Calculated properties

## wurtzite AlN (P63mc), Ca on Al's site next to Ca on Al's site, charge 0, spin 1, about C1 symmetry, nucleus: Al with 4 N at 1.85 to 1.90 Å, 3.45 Å from the atom with the most spin
PBEsol on HSE06 geometries results
remark: the isotropic part lacks core polarization
²⁷Al Fermi contact coupling A_iso: -10.6 MHz
²⁷Al dipolar hyperfine coupling b (A∥ = a_iso + 2b): 0.26 MHz

## α-Al2O3 (R-3c), C on Al's site next to Ca on Al's site, charge +1, spin 1/2, about C1 symmetry, nucleus: Al with 6 O at 1.83 to 1.97 Å, 1.83 Å from the atom with the most spin
HSE06 results
remark: a lower, rearranged state exists; the isotropic part lacks core polarization
²⁷Al Fermi contact coupling A_iso: -26.4 MHz
²⁷Al dipolar hyperfine coupling b (A∥ = a_iso + 2b): 0.90 MHz